Crystal  Symmetry  Case  Functional  Electron affinity [eV]
BeH2  I-42d  (110) surface, 13.9 Å film  PBEsol+D3  3.98
NaBeP  P4/nmm  (100) surface, 13.1 Å film  rMGGAC  1.76
RbAgC2  P4/mmm  (110) surface, 9.5 Å film  DFT-PBEsol  2.53
Rb4OBr2 (100) surface  I4/mmm, no. 139  13.5 Å film  DFT (r2SCAN)  1.28